Simulation summary

Crystal  Space group  Functional  Result
Sr₃Au₄Al₄  I-43m  DFT-r2SCAN  interband ε2 (3 eV) 7.6; interband ε2 (5 eV) 5.5
IrPtSn₂  Pmma  DFT-r2SCAN  interband ε2 (3 eV) 8.9; interband ε2 (5 eV) 11
MgHfIrZn  F-43m  DFT-r2SCAN  interband ε2 (3 eV) 16; interband ε2 (5 eV) 10
FeNi₂Pt  P4/mmm  DFT-r2SCAN  interband ε2 (0.5 eV) 29; interband ε2 (0.75 eV) 47; interband ε2 (1 eV) 36; interband ε2 (1.25 eV) 41; interband ε2 (1.5 eV) 42; interband ε2 (2 eV) 33